First-principles data

| formula | space group | system | theory | remark | result |
|---|---|---|---|---|---|
| (010)-oriented Sn₃GeSe₄ surface | P2/c | 16.6 Å thin film | WC | doubtful: it includes the strain energy of another functional's geometry | surface energy γ 0.35 J/m^2 |
| La3CeCu2O8 | Amm2 | - | r2SCAN meta-GGA | - | spin polarization near E_F 37.82 %; largest local spin magnetic moment μ_spin 0.182 μB |
| Nb₃B₄ | C2/m | Ag-on-Nb substitution (12-fold site), substituted fraction x = 1/15 | PBEsol+DMFT | - | largest long-lived d-shell local moment in the paramagnetic state 0.075 μB; largest instantaneous d-shell magnetic moment 1.683 μB |
| InMoHf₂ | P4/mmm | - | PET-OMAD-S (machine-learned potential) | - | cell volume per atom 19.6 Å³ per atom |
| MgPt2Si2 | C2/m | - | DFT (PBEsol) | - | elastic Debye temperature θ_D 322.4 K |
| AuPdCs₂O₄ | Amm2 | neutral Pd interstitial, 32-atom supercell, elemental reference states | HSE06 hybrid DFT | doubtful: it includes the strain energy of another functional's geometry | energy of formation -0.37 eV |
| CuCo₅ | Pmn2₁ | - | PET-OMat-S (machine-learned potential) | - | B_0 179 GPa |
| Li2H4O2BrI | Pmm2 | neutral I-on-Br antisite, 40-atom cell, from the pure elements | vdW-DF2 | - | energy of formation 0.60 eV |
| Nb₅Ba₂O₉ | P4/mmm | Lu-on-Ba substitution, substituted fraction x = 1/4 | r2SCAN meta-GGA | - | unit-cell edge length a 4.184 Å; unit-cell parameter c 12.11 Å; avg. dopant–NN distance (12 neighbors) 2.852 Å; relative variation of the volume per atom -0.837 % |
| Al₃CuNi | R3m | neutral vacancy on the Al sublattice (next to 6 Al, 3 Cu and 3 Ni), 35-atom supercell, elemental reference states | r2SCAN meta-GGA | - | energy of formation 1.72 eV |
| Al₃Zn₂ | P3̄m1 | - | HSE06 hybrid DFT | doubtful: it includes the strain energy of another functional's geometry | formation energy per atom 0.06 eV atom⁻¹ |
| NiAs-type aluminum phosphide | P6₃/mmc | Ru-on-Al substitution, substituted fraction x = 1/18 | DFT (PBEsol) | - | substitution energy E_sub 0.14 eV |
| Cr₈B₃C | P422 | - | TPSS | doubtful: it includes the strain energy of another functional's geometry | formation energy per atom -0.29 eV atom⁻¹ |
| Al₆CuNi₄Rh | Amm2 | neutral Cu-on-Ni antisite defect (site 2 of 4), simulation box of 24 atoms | r2SCAN-L | - | DOS within ~0.4 eV of E_F 0.375 states/eV per atom |
| h-gallium telluride | - | Ag-on-Te substitution, substituted fraction x = 1/16 | rVV10 | - | DOS within ~0.4 eV of E_F 0.112 states/eV per atom |
| (001)-oriented ZnIrLa surface | Pnma | 12.3 Å thin film | HSE06 hybrid DFT | doubtful: it includes the strain energy of another functional's geometry | surface energy γ 1.16 J/m^2 |